Formula & Space group & Theory & Formation energy [eV atom⁻¹] \\
\hline
NaMg3Pt2Ga2 & P3m1 & DFT-PBEsol & -0.53 \\
Sr2Pt(OH)2S2 & C2/m & DFT-r2SCAN & -1.69 \\
PtHf7V8W4O48 & P1 & DFT-r2SCAN & -2.77 \\
BiPtTe & Pca21 & DFT-r2SCAN & -0.35 \\